Calculated properties

monoclinic Ta2WMoS8 (space group Cm, No. 8) | PBE+D3(BJ) | electronic DOS in a window of about ±0.4 eV centered on the Fermi energy: 0.413 states/eV per atom